| crystal | space group | system | functional | remark | result |
|---|---|---|---|---|---|
| Co2Ni6SiGe3 | Pm | neutral Si-on-Co antisite (next to 3 Ge, 8 Ni and 2 Si), 24-atom cell, from the pure elements | DFT-PBEsol | - | formation energy 1.23 eV |
| HfTa5Mo4 | P4/mmm | - | r2SCAN+SOC | - | density of states within about 0.2 eV of the Fermi level 0.874 states/eV per atom |
| In8GaSn6 | R-3 | - | PET-OMAD-S (machine-learned potential) | without LO-TO splitting | highest zone-center phonon 127 cm-1 |
| delafossite CuInO2 | - | Se replacing O, 1-in-14 replacement | DFT (LDA) | - | calculated widest gap near the Fermi level 0.279 eV; calculated gap between filled and empty levels 0.279 eV |
| Ga5AsNSb3 | Cm, #8 | - | DFT (r2SCAN) | doubtful: the cell and its end members may not have kept one structure | energy of mixing from Ga5As2Sb3 and Ga5N2Sb3 in the Cm structure 0.387 meV/atom |
| K2HfTaO6 | Fm-3m, #225 | Rb replacing K, 1-in-8 replacement | r2SCAN+D3(BJ)-ATM | - | density of states within about 0.4 eV of the Fermi level 0.495 states/eV per atom |
| SrRu4Sb12 | Im-3, #204 | Ge replacing Sb, 1-in-24 replacement | SCAN+rVV10 | - | density of states within about 0.4 eV of the Fermi level 0.518 states/eV per atom |
| ScIn3AlN5 | Imm2, #44 | (100) surface plane, 3.4 Å thick layer | HSE03 | - | ionization potential 4.95 eV |
| HfTaCN | R-3m | (11-20) surface, 7.9 Å film | r2SCAN+SOC | - | work function 3.60 eV |
| RhNi4CuAl6 | Amm2, #38 | - | hybrid DFT (HSE06) | - | density of states within about 0.4 eV of the Fermi level 0.280 states/eV per atom |
| Pu | Fddd, #70 | (010) surface plane, 4.1 Å thick layer | DFT-PBEsol | - | work function 3.31 eV |
| BaPbZr2O6 | Cm | neutral O vacancy (site 3 of 4), 30-atom cell | LC-ωPBE | doubtful | calculated widest gap near the Fermi level 6.408 eV |